First-principles data

Ni6In2AlSn3 [Pmm2] by DFT-r2SCAN -> hyperbolic bandwidth 0.00 eV, absorptive part ε_2 of the interband dielectric function averaged from 800 to 2500 nm 32
BaAu2SnGe [P4/nmm] by DFT-r2SCAN -> hyperbolic bandwidth 0.00 eV, absorptive part ε_2 of the interband dielectric function averaged from 800 to 2500 nm 31
PdCu5Al6 [Cmmm] by DFT-r2SCAN -> hyperbolic bandwidth 0.00 eV, absorptive part ε_2 of the interband dielectric function averaged from 800 to 2500 nm 43
Nb2Mo8Ga [C2/m] by DFT-r2SCAN -> hyperbolic bandwidth 0.00 eV, absorptive part ε_2 of the interband dielectric function averaged from 800 to 2500 nm 72
Y5AlS4 [I4/m] by DFT-r2SCAN -> hyperbolic bandwidth 0.00 eV, absorptive part ε_2 of the interband dielectric function averaged from 800 to 2500 nm 17
Sr2NiGa3 [Pmm2] by DFT-r2SCAN -> hyperbolic bandwidth 0.53 eV, absorptive part ε_2 of the interband dielectric function averaged from 800 to 2500 nm 27
CoRuRh2 [P4/mmm] by DFT-r2SCAN -> hyperbolic bandwidth 0.00 eV, absorptive part ε_2 of the interband dielectric function averaged from 800 to 2500 nm 94
BaCa2MgCu [P4/mmm] by DFT-r2SCAN -> hyperbolic bandwidth 0.00 eV, absorptive part ε_2 of the interband dielectric function averaged from 800 to 2500 nm 29